Computed values

| formula | symmetry | method | result |
|---|---|---|---|
| CuPbF<sub>6</sub> | R-3, no. 148 | GGA-PBEsol | mass density 5.411 g/cc; nearest-neighbor distance averaged over all atoms 1.978 Å; lattice parameter a 5.388 Å; c-axis lattice parameter 14.09 Å; ⟨d⟩ from the Cu site to its 6 NNs 1.958 Å |
| Ni2PtAu9 | C2/m | GGA-PBEsol | mass density 18.21 g/cc; nearest-neighbor distance averaged over all atoms 2.727 Å; lattice parameter a 4.907 Å; cell parameter along the b axis 8.499 Å; c-axis lattice parameter 9.260 Å; conventional unit cell angle β 100.1 deg |
| PbHg2ZnTe4 | Pmm2 | r²SCAN | mass density 6.785 g/cc; nearest-neighbor distance averaged over all atoms 2.783 Å; lattice parameter a 4.574 Å; cell parameter along the b axis 9.909 Å; c-axis lattice parameter 6.395 Å; ⟨d⟩ from the Pb site to its 4 NNs 3.140 Å |
| TaZr<sub>2</sub> | I4/mmm, no. 139 | r²SCAN | mass density 9.185 g/cc; nearest-neighbor distance averaged over all atoms 3.012 Å; lattice parameter a 3.012 Å; c-axis lattice parameter 14.48 Å; ⟨d⟩ from the Ta site to its 12 NNs 3.046 Å |